[r2SCAN+rVV10] CaHg3 (P63/mmc): magnetic moment = 0.00 μB per atom
[r²SCAN] tetragonal V₄Zn₅ (I4/mmm, no. 139), (100) facet: surface energy = 1.79 J m-2